## wurtzite ZnO (space group P63mc), N on O's site, charge +2, spin 1/2, about Cs symmetry, nucleus: Zn with 2 O at 1.91 Å, 1 N at 1.93 Å and 2 Zn at 2.75 Å, 1.93 Å from the atom with the most spin
PBEsol on HSE06 geometries results
remark: this charge is never the stable one; the isotropic part lacks core polarization
isotropic ⁶⁷Zn hyperfine coupling a: -18.4 MHz
axial ⁶⁷Zn hyperfine coupling b (A∥ = a + 2b): -1.39 MHz